According to scalar-relativistic PBE0, an isolated pair of neutral F and La atoms (lowest electronic state found, relative to the separate atoms) (remark: not checked against measurements) has a potential energy of interaction with the atoms 0.6 Å apart of 547.0 eV, a potential energy of interaction with the atoms 0.7 Å apart of 333.9 eV, a potential energy of interaction with the atoms 0.8 Å apart of 198.9 eV, a potential energy of interaction with the atoms 0.9 Å apart of 115.8 eV, a potential energy of interaction with the atoms 1 Å apart of 66.53 eV and a potential energy of interaction with the atoms 1.1 Å apart of 37.62 eV. According to transition-state theory on optB88-vdW//r2SCAN+rVV10, tetrakis(dimethylamido)hafnium adsorbed on a full inhibitor layer of methanethiol (bound by MeSH → CH3S* + ½ H2; 8.1 per nm²) on bare tungsten(110) (1.48 nm² supercell, gas pressure 10 Pa) (remark: not checked against measurements; with estimated vibrations) has a log10 of the equilibrium fractional coverage of the molecular (non-dissociated) precursor state at 250 °C, ignoring its reactions of -7.0.